1. β-(Al0.125Ga0.875)2O3/β-AlGaO3, strained to β-Ga2O3 (001): a dielectric-dependent hybrid with spin–orbit coupling (remark: this method failed a lab check: barrier for holes) VBM of β-(Al0.125Ga0.875)2O3 relative to β-AlGaO3 0.093 eV
2. NaNbO3/AgTaO3, strained to AgTaO3 (001): a dielectric-dependent hybrid with spin–orbit coupling VBM of NaNbO3 relative to AgTaO3 -0.604 eV, calculated bandgap of NaNbO3 3.394 eV, calculated bandgap of AgTaO3 3.324 eV
3. SrHf0.25Ti0.75O3/BaTiO3, strained to BaTiO3 (001): a dielectric-dependent hybrid with spin–orbit coupling VBM of SrHf0.25Ti0.75O3 relative to BaTiO3 -0.258 eV, calculated bandgap of SrHf0.25Ti0.75O3 3.686 eV, calculated bandgap of BaTiO3 3.187 eV
4. ZnO/MgZnO (Mg content 31.25%), strained to ZnO (0001): HSE06 with spin–orbit coupling (remark: this method failed a lab check: barrier for holes) VBM of ZnO relative to Mg0.3125Zn0.6875O 0.281 eV
5. LaScO3/AgTa0.5Nb0.5O3, strained to PbTiO3 (001): a dielectric-dependent hybrid with spin–orbit coupling VBM of LaScO3 relative to AgTa0.5Nb0.5O3 -0.635 eV, calculated bandgap of LaScO3 6.212 eV, calculated bandgap of AgTa0.5Nb0.5O3 2.760 eV
6. CaHfO3/La0.5Y0.5Al0.25Lu0.75O3 on La0.5Y0.5Al0.25Lu0.75O3(001): a dielectric-dependent hybrid with spin–orbit coupling VBM of CaHfO3 relative to La0.5Y0.5Al0.25Lu0.75O3 -0.974 eV, calculated bandgap of CaHfO3 6.644 eV, calculated bandgap of La0.5Y0.5Al0.25Lu0.75O3 6.295 eV
7. BaZr0.75Hf0.25O3/Sr0.5Pb0.5HfO3, strained to BaZr0.75Hf0.25O3 (001): a dielectric-dependent hybrid with spin–orbit coupling VBM of BaZr0.75Hf0.25O3 relative to Sr0.5Pb0.5HfO3 -0.860 eV, calculated bandgap of BaZr0.75Hf0.25O3 5.263 eV, calculated bandgap of Sr0.5Pb0.5HfO3 4.476 eV
8. CdMgSe (Cd content 81.25%)/GaSb, strained to GaSb (110): HSE06 with spin–orbit coupling VBM of Cd0.8125Mg0.1875Se relative to GaSb -1.635 eV, calculated bandgap of Cd0.8125Mg0.1875Se 1.715 eV, calculated bandgap of GaSb 0.593 eV